DFT results

Task: estimate the r2SCAN + spin-orbit coupling result for NaTl-type LiCd (space group Fd-3m) (r2SCAN structure).
Answer: mean Fermi velocity 11.4 ×10⁵ m/s

Q: What does LAK give for Lu8Te (space group P-62m) (r2SCAN-relaxed structure)?
A: The mean Fermi velocity is 3.51 ×10⁵ m/s.

Q: What does LAK give for palladium monoselenide (space group P42/m) (r2SCAN-relaxed structure) (remark: its Fermi surface is small, so slight doping could change this greatly; it has a gap, or nearly one, in some functional, so may be no metal)?
A: The mean Fermi velocity is 2.19 ×10⁵ m/s.

Q: What does hybrid DFT (HSE06) give for D022 TaNi3 (r2SCAN-relaxed structure)?
A: The mean Fermi velocity is 6.85 ×10⁵ m/s.

Task: estimate the DFT (r2SCAN) result for Ir6Sn5B2 (space group P-62m) (r2SCAN-relaxed structure).
Answer: mean Fermi velocity 6.14 ×10⁵ m/s

Q: What does DFT-PBEsol give for Na2Li5Sn4 (space group R-3m) (r2SCAN-relaxed structure)?
A: The mean Fermi velocity is 5.88 ×10⁵ m/s.

Q: What does DFT-PBEsol give for Ni8Bi8SI (space group P4) (r2SCAN structure)?
A: The mean Fermi velocity is 3.23 ×10⁵ m/s.

Task: estimate the r2SCAN + spin-orbit coupling result for L21 Cu2TiIn (r2SCAN-relaxed structure).
Answer: mean Fermi velocity 5.05 ×10⁵ m/s

Task: estimate the LAK result for CaAl2Si2 (space group P-3m1) (r2SCAN-relaxed structure) (remark: its Fermi surface is small, so slight doping could change this greatly).
Answer: mean Fermi velocity 3.06 ×10⁵ m/s

Task: estimate the DFT-PBEsol result for thiospinel CuIr2S4 (space group Fd-3m) (r2SCAN structure).
Answer: mean Fermi velocity 2.61 ×10⁵ m/s

Q: What does DFT (r2SCAN) give for YCu (space group Pm-3m) (r2SCAN-relaxed structure)?
A: The mean Fermi velocity is 6.60 ×10⁵ m/s.

Task: estimate the r2SCAN + spin-orbit coupling result for B19 Mg0.5Cd0.5 (r2SCAN-optimized geometry with lattice parameters b < a < c).
Answer: mean Fermi velocity 12.1 ×10⁵ m/s

Task: estimate the r2SCAN + spin-orbit coupling result for C49 HfSi2 (space group Cmcm) (r2SCAN structure, axes c < a < b).
Answer: mean Fermi velocity 6.90 ×10⁵ m/s

Q: What does LAK give for CsTe2O6 (space group Fd-3m) (r2SCAN structure) (remark: its Fermi surface is small, so slight doping could change this greatly)?
A: The mean Fermi velocity is 6.37 ×10⁵ m/s.

Q: What does r2SCAN + spin-orbit coupling give for RbAg5Se3 (space group P4/nbm) (r2SCAN-relaxed structure) (remark: its Fermi surface is small, so slight doping could change this greatly)?
A: The mean Fermi velocity is 2.98 ×10⁵ m/s.

Q: What does LAK give for LaIrIn2 (space group Cmcm) (at the r2SCAN equilibrium geometry, lattice constants ordered a < c < b)?
A: The mean Fermi velocity is 5.55 ×10⁵ m/s.

Task: estimate the LAK result for orthorhombic tungsten monoboride (structure optimized with r2SCAN, axes chosen so that b > a > c).
Answer: mean Fermi velocity 8.33 ×10⁵ m/s

Task: estimate the DFT (r2SCAN) result for Zr3Cu4Si6 (space group I4/mmm) (r2SCAN-relaxed structure).
Answer: mean Fermi velocity 6.17 ×10⁵ m/s

Task: estimate the DFT (r2SCAN) result for C14 Laves phase KAu2 (r2SCAN-relaxed structure).
Answer: mean Fermi velocity 9.81 ×10⁵ m/s

Task: estimate the hybrid DFT (HSE06) result for scandium monogermanide (space group Cmcm) (structure optimized with r2SCAN, axes chosen so that b > a > c).
Answer: mean Fermi velocity 6.23 ×10⁵ m/s

Q: What does DFT-PBEsol give for RhIn3 (space group P42/mnm) (r2SCAN-relaxed structure)?
A: The mean Fermi velocity is 5.28 ×10⁵ m/s.

Q: What does DFT-PBEsol give for LaAu2 (space group P6/mmm) (r2SCAN structure) (remark: the lattice has imaginary phonons at 295 K in one or more functionals)?
A: The mean Fermi velocity is 5.97 ×10⁵ m/s.

Q: What does hybrid DFT (HSE06) give for NiRhP (space group P4/nmm) (r2SCAN-relaxed structure)?
A: The mean Fermi velocity is 7.91 ×10⁵ m/s.

Task: estimate the DFT-PBEsol result for Y3SnC (space group Pm-3m) (r2SCAN-relaxed structure).
Answer: mean Fermi velocity 4.39 ×10⁵ m/s